First-principles data

Task: estimate the ωB97X-D3(BJ) result for gaseous LaHCl2⁺ (doublet, cation of: dichlorohydridolanthanum).
Answer: internuclear separation R(La–H) 2.939 Å, distance between the central La atom and a coordinating Cl atom 2.488 Å, ∠Cl–La–Cl 109 deg, smallest angle subtended at lanthanum by its chlorine and hydrogen neighbours 88 deg and max. bond angle Cl-La-H 94 deg

Q: What does ωB97X-D3(BJ) give for gaseous LaHEt2⁻ (doublet, anion of: diethylhydridolanthanum)?
A: The distance between the central La atom and a coordinating H atom is 2.236 Å, the distance between the central La atom and a coordinating C atom is 2.524 Å, the ∠C–La–C is 105 deg, the smallest angle subtended at lanthanum by its carbon and hydrogen neighbours is 107 deg and the max. bond angle C-La-H is 113 deg.